DFT results

orthorhombic HfRh2Zn [Pmmm], keeping the TaRh2Zn lattice; PBEsol; bulk resistivity at room temperature 7.7 μΩ·cm
monoclinic Hf3S4Se2 [Cm]; r2SCAN (remark: doubtful); electron effective mass 0.58 mₑ
rhombohedral LaTaAs2 [R-3m]; PBEsol; formation energy from the elements -0.87 eV atom⁻¹
Ni2GeO4 [Fd-3m]; HISS; lowest ω_opt(Γ) (< 0 if imaginary) 172.1 cm⁻¹
tetragonal Zr2As [I4/mmm], -1% uniaxial strain parallel to [001]; HSE06; electronic density of states near the Fermi level (within about 0.2 eV) 0.498 states/eV per atom; E_strain 1.562 meV atom⁻¹; uniaxial stress σ (positive in tension) -2.375 GPa
tetragonal NbMo3 [P4/mmm]; PET-OMAD-S (machine-learned potential); mean atomic volume 15.8 Å³/atom
tetragonal LuIn2Al [P4/mmm]; PBEsol; second-order elastic constant C33 115.5 GPa; second-order elastic constant C44 38.52 GPa; orientationally averaged unscreened plasma frequency 6.425 eV; in-plane Drude plasma frequency 6.600 eV; Drude plasma energy ħω_p along the c axis 6.058 eV; orientation-averaged ρλ product 10.85 10⁻¹⁶ Ω m²
Cd2ZnS2Te [P3m1]; r2SCAN (remark: doubtful: the gap is so narrow that the bands may be crossed or inverted); calculated bandgap energy 0.10 eV
orthorhombic Zr2ZnN [Cmcm]; PBEsol; K_0 153 GPa
beta-bismuth tetratitanate, +0.5% uniaxial strain parallel to [010]; PBEsol; lowest ω_opt(Γ) (< 0 if imaginary) -32.54 cm⁻¹
orthorhombic Hf2CN [Pmma], keeping the Nb2CN lattice; HSEsol; electronic density of states near the Fermi level (within about 0.2 eV) 0.261 states/eV per atom
tetragonal Zn4Se3Te [I-42m]; vdW-DF3-opt1; electron effective mass 0.08 mₑ
monoclinic In3GaP4 [Pm]; PBEsol; lowest ω_opt(Γ) (< 0 if imaginary) 50.88 cm⁻¹
Cu2SnSTeSe [P21]; HSE06; calculated minimum direct energy gap 0.440 eV
cubic Hf3SiO8 [P-43m]; LDA; mean atomic volume 10.1 Å³/atom
tetragonal Zn2PbGeP4 [I-4]; SevenNet-l3i5+D3(BJ) (machine-learned potential); Hill shear modulus 23.28 GPa; modulus of elasticity (Hill average) 62.57 GPa; frequency of the highest optical mode at Γ in the computed cell 332.0 cm⁻¹; energy of mixing ΔE_mix (reference states: ZnGeP2 and ZnPbP2, both in space group I-42d) -5.769 meV atom⁻¹; Poisson's ratio (Hill) 0.344; isotropic aggregate V_P 4.386 km/s